DFT results

W (Im-3m), dissolved Al | DFT-r2SCAN (remark: this method missed its lab check on differences between solutes) | activation energy for vacancy-mediated diffusion at equilibrium, referenced to the most stable site 5.49 eV